We ran PBEsol on r2SCAN+rVV10 geometries on a free-standing (101) film of 6 cation layers cut from polar orthorhombic (Pca21) HfO2 (polar axis c, with 1 × (F⁻ added on the positive face and O replaced by F on the negative face) per 36 Å² cell) (remark: not checked against measurements) and found that its surface formation energy (mean of both faces, relative to the crystal and free HF and H2O at 0 K) is 1.1 J/m², its E_rel w.r.t. bulk monoclinic P21/c, HF(g) and H2O(g) at 0 K is 458.0 meV per cation, its bulk energy of the parent phase with respect to monoclinic P21/c bulk is 60.0 meV per cation, its per-pair energy of placing charges on the bare film's surfaces by reaction with HF and elimination of H2O (negative means energetically favourable) is -4.085 eV and its vacuum level of the positively polarized surface relative to the negatively polarized surface is -0.40 eV.
We ran rev-vdW-DF2 on the CHCHCHCHC(CH)O/Ir(211) adsorption system (remark: this method missed its lab check) and found that its formation energy referenced to gas-phase CH4, H2O and H2 is 4.71 eV.
We ran rev-vdW-DF2//r2SCAN+rVV10 on the reaction Ga* + 3 F* + 3 HCOOH(g) → Ga vacancy + Ga(HCOO)3(g) + 3 HF(g) at a top Ga atom (originally bonded to 3 F and 2 O) on (010) surface of fluorinated β-Ga2O3, 11.6 F atoms/nm² (1.37 nm² supercell) (remark: r2SCAN+rVV10 missed its lab check on which materials etch; the surface is metastable, as it has a lower form) and found that its energy of the overall reaction per atom removed is 3.46 eV.
We ran r2SCAN ΔSCF on arsenic replacing silicon adjacent to hafnium replacing silicon in α-quartz SiO2 (charge +1, atom: Hf with 4 O at 1.90 to 1.99 Å, part of the defect) (remark: such values missed their lab check, which had only other elements; the frozen core may make Hf's shifts 10 to 20% too large) and found that its Hf 4f core-level shift with respect to Hf_Si in the 0 charge state is 1.15 eV, its initial-state contribution to the Hf 4f core-level shift relative to substitutional Hf on the Si site in charge state 0 is 1.18 eV and its final-state component of the Hf 4f CLS (vs. Hf_Si with q = 0) is -0.03 eV.